DFT results

Calculations on RbCuCl₂ in R-3m, no. 166 with DD-r²SCANH with spin-orbit coupling yield a calculated electronic band gap of 7.46 eV.